Calculated properties

Within HSE06 hybrid DFT, the W 4f7/2 core level of ZrW2 [Fd-3m] is found to have a XPS binding energy referenced to E_F of 30.53 eV.